Calculated properties

r2SCAN+U predicts that NiTi11O24 (C2/m) has a net magnetization of 0.00 μB per atom.
DFT (r2SCAN) gives Th6Pr4H6Se15 (No. 174) (remark: 4f moments left out) a net magnetization of 0.00 μB per atom.
DFT (r2SCAN) gives GaMoGe (No. 178) a net magnetization of 0.00 μB per atom.
r2SCAN+U gives CsBa7Cu4As7O32S (No. 6) a net magnetization of 0.00 μB per atom.
DFT (r2SCAN) gives Tc2TaZr (No. 225) a net magnetization of 0.00 μB per atom.
DFT (r2SCAN) gives Nb2Mo2Al (R-3m) a net magnetization of 0.00 μB per atom.
r2SCAN+rVV10 gives CaCdS2 (R-3m) a net magnetization of 0.00 μB per atom.
DFT (r2SCAN) gives ZnLu2Se4 (No. 186) a net magnetization of 0.00 μB per atom.
DFT (r2SCAN) gives Y2Ca6O9 (No. 162) a net magnetization of 0.00 μB per atom.
r2SCAN+U+rVV10 gives TiVO5H (No. 9) a net magnetization of 0.00 μB per atom.
r2SCAN+rVV10 gives monoclinic NiP2 a net magnetization of 0.00 μB per atom.
DFT (r2SCAN) gives ZrTeO5 (P21/c) a net magnetization of 0.00 μB per atom.
DFT (r2SCAN) gives In2Ni9Pr (No. 127) (remark: 4f moments left out) a net magnetization of 0.00 μB per atom.
hybrid DFT (HSE06) predicts that AlZn2PN4 (No. 31) has a net magnetization of 0.00 μB per atom.
revTPSS gives Ga3Zr (No. 221) a net magnetization of 0.00 μB per atom.
DFT (r2SCAN) predicts that Ni3Cd2Sn (Fmm2) has a net magnetization of 0.00 μB per atom.